Simulation summary

HSE06@PBE run on (0 1 0) In2AlAs3 surface (space group Imm2), 18.9 Å film finished: calculated smallest direct gap = 1.410 eV
PBE0@PBE run on BiSbSeTe2 (space group C2/m), free-standing 2D crystal, 2 layers finished: calculated smallest direct gap = 1.230 eV
PBEsol+D3(BJ) run on tetragonal GeS2 (space group I-42d), (110) surface, 11.8 Å film finished: calculated smallest direct gap = 2.051 eV
hybrid DFT (HSE06) run on (11-20) In3NP2 surface (space group P3m1), 7.9 Å film finished: calculated smallest direct gap = 1.458 eV